{"compound": "Cu3CS4", "space_group": "I-42m, no. 121", "system": "-1% [001] uniaxial strain", "method": "HISS", "energy relative to the unstrained cell [meV/atom]": 0.321, "uniaxial stress, positive in tension [GPa]": -0.753}
{"compound": "SrCF", "space_group": "C2/m, no. 12", "system": "(001) in-plane biaxial strain of -4.5%", "method": "WC", "energy relative to the unstrained cell [meV/atom]": 25.33, "mean in-plane stress, positive in tension [GPa]": -5.531}
{"compound": "Pt2Pd3Cu", "space_group": "P4/mmm, no. 123", "system": "+1.6% [100] uniaxial strain", "method": "EAM (force field)", "energy relative to the unstrained cell [meV/atom]": 1.779, "uniaxial stress, positive in tension [GPa]": 2.400}
{"compound": "Ni6SiGe", "space_group": "P4/mmm, no. 123", "system": "+2% [100] uniaxial strain", "method": "r2SCAN", "energy relative to the unstrained cell [meV/atom]": 2.984, "uniaxial stress, positive in tension [GPa]": 4.597}
{"compound": "In2Ga4TeS3Se2", "space_group": "Cm", "system": "+1.5% shear strain between [010] and [001]", "method": "rev-vdW-DF2", "energy relative to the unstrained cell [meV/atom]": 0.166, "shear stress [GPa]": 0.142}
{"compound": "paraelectric BaAl2O4", "system": "(0001) in-plane biaxial strain of -2.4%", "method": "MACE-MPA-0 (machine-learned potential)", "energy relative to the unstrained cell [meV/atom]": 10.52, "mean in-plane stress, positive in tension [GPa]": -4.676}
{"compound": "phi-AgIn2", "space_group": "I4/mcm", "system": "+1.5% uniaxial strain along [001]", "method": "LDA", "remark": "doubtful: the k-mesh, or the interpolation on it, may be too coarse", "energy relative to the unstrained cell [meV/atom]": 0.736, "uniaxial stress, positive in tension [GPa]": 1.049}
{"compound": "MnB2", "space_group": "P6/mmm", "system": "+1.2% uniaxial strain along [0001]", "method": "MACE-MPA-0 (machine-learned potential)", "energy relative to the unstrained cell [meV/atom]": 0.662, "uniaxial stress, positive in tension [GPa]": 2.444}
{"compound": "Ge3SeTe2", "space_group": "Pmmn", "system": "+2% biaxial strain in the (100) plane, other dimensions held", "method": "PBEsol", "energy relative to the unstrained cell [meV/atom]": 6.268, "mean in-plane stress, positive in tension [GPa]": 2.096}
{"compound": "β-Ge3N4", "system": "+1.2% shear, axes [1-100] and [11-20]", "method": "r2SCAN", "energy relative to the unstrained cell [meV/atom]": 0.470, "shear stress [GPa]": 0.984}
{"compound": "Cd4Mg3ZnS2Te6", "space_group": "Cm, no. 8", "system": "+1.5% shear, axes [010] and [100]", "method": "PET-OMAD-S (machine-learned potential)", "energy relative to the unstrained cell [meV/atom]": 0.268, "shear stress [GPa]": 0.186}
{"compound": "La2Pd4Al3Si", "space_group": "P-4m2, no. 115", "system": "(100) plane strained biaxially by +2.4%, remaining dimensions unchanged", "method": "r2SCAN+SOC", "energy relative to the unstrained cell [meV/atom]": 15.91, "mean in-plane stress, positive in tension [GPa]": 5.271}
{"compound": "MgGaSiN3", "space_group": "Cc, no. 9", "system": "(001) in-plane biaxial strain of -1%", "method": "r2SCAN", "energy relative to the unstrained cell [meV/atom]": 3.016, "mean in-plane stress, positive in tension [GPa]": -4.382}
{"compound": "BaPtN", "space_group": "P42/mmc, no. 131", "system": "+6.75% shear, axes [100] and [001]", "method": "PET-OMAD-S (machine-learned potential)", "energy relative to the unstrained cell [meV/atom]": 7.938, "shear stress [GPa]": 1.872}
{"compound": "Ta2RhAuCo2Cd2", "space_group": "P-4m2, no. 115", "system": "(110) plane strained biaxially by +3%, remaining dimensions unchanged", "method": "PET-OMat-S (machine-learned potential)", "energy relative to the unstrained cell [meV/atom]": 30.36, "mean in-plane stress, positive in tension [GPa]": 9.412}
{"compound": "KSbF6", "space_group": "Fm-3m, no. 225", "system": "+0.5% [001] uniaxial strain", "method": "r2SCAN", "energy relative to the unstrained cell [meV/atom]": -0.066, "uniaxial stress, positive in tension [GPa]": 0.235}
{"compound": "Au2CdGeS4", "space_group": "Pmn21, no. 31", "system": "(100) in-plane biaxial strain of -1.6%", "method": "PBEsol", "energy relative to the unstrained cell [meV/atom]": 2.460, "mean in-plane stress, positive in tension [GPa]": -1.082}
{"compound": "Ru3OsTe4Se4", "space_group": "C2/m", "system": "+1.5% uniaxial strain along [100], other dimensions held", "method": "MACE-MPA-0 (machine-learned potential)", "energy relative to the unstrained cell [meV/atom]": 2.334, "uniaxial stress, positive in tension [GPa]": 2.296}
{"compound": "Co3Pt", "space_group": "I4/mmm, no. 139", "system": "under uniaxial strain of -4.5% in the [001] direction, other dimensions fixed", "method": "MEAM (force field)", "energy relative to the unstrained cell [meV/atom]": 23.64, "uniaxial stress, positive in tension [GPa]": -13.88}
{"compound": "Mg2GeO4", "space_group": "I-42d, no. 122", "system": "(001) in-plane biaxial strain of -3%", "method": "r2SCAN", "energy relative to the unstrained cell [meV/atom]": 8.278, "mean in-plane stress, positive in tension [GPa]": -3.177}
{"compound": "HfO2", "space_group": "Pbcn, no. 60", "system": "-1.5% [001] uniaxial strain", "method": "MS-PBEl", "energy relative to the unstrained cell [meV/atom]": 2.089, "uniaxial stress, positive in tension [GPa]": -3.391}
{"compound": "AlBiS", "space_group": "Cmc21", "system": "-3% biaxial strain in the (001) plane, other dimensions held", "method": "vdW-DF", "remark": "doubtful", "energy relative to the unstrained cell [meV/atom]": 14.79}
{"compound": "BaSrTi2O6", "space_group": "P4mm", "system": "+1.6% biaxial strain in the (001) plane, other dimensions held", "method": "PET-MAD-S 1.6 (machine-learned potential)", "energy relative to the unstrained cell [meV/atom]": 7.623, "mean in-plane stress, positive in tension [GPa]": 5.889}
{"compound": "HfPtGe", "space_group": "Pnma, no. 62", "system": "(010) plane strained biaxially by +1.5%, remaining dimensions unchanged", "method": "HSE12s", "energy relative to the unstrained cell [meV/atom]": 9.921, "mean in-plane stress, positive in tension [GPa]": 6.116}